Computed values

## GaAs in #216, [100] compression with full transverse and shear relaxation
RPBE results
true stress in compression at 12% strain: 6.82 GPa
true stress in compression at 14% strain: 7.44 GPa
true stress in compression at 16% strain: 7.88 GPa
true stress in compression at 18% strain: 8.08 GPa
true stress in compression at 20% strain: 8.10 GPa
true stress in compression at 22% strain: 7.92 GPa

## Ta in #229, [111] compression with full transverse and shear relaxation
PBEsol results
true stress in compression at 0.8% strain: 1.68 GPa
true stress in compression at 2% strain: 4.09 GPa
true stress in compression at 4% strain: 7.29 GPa
true stress in compression at 6% strain: 11.2 GPa
true stress in compression at 8% strain: 17.2 GPa

## CoSi2 in #225, fluorite, under uniaxial compressive stress in the [110] direction
r2SCAN results
remark: past the first instability in r2SCAN
true stress in compression at 6% strain: 8.57 GPa
true stress in compression at 8% strain: 10.3 GPa
true stress in compression at 10% strain: 11.5 GPa
true stress in compression at 12% strain: 13.4 GPa
true stress in compression at 12.5% strain: 13.4 GPa
true stress in compression at 13% strain: 13.6 GPa

## Si in #227, [110] compression with full transverse and shear relaxation
RPBE results
true stress in compression at 0.8% strain: 1.28 GPa
true stress in compression at 2% strain: 3.27 GPa
true stress in compression at 4% strain: 6.77 GPa
true stress in compression at 6% strain: 10.5 GPa
true stress in compression at 8% strain: 14.3 GPa
true stress in compression at 10% strain: 17.7 GPa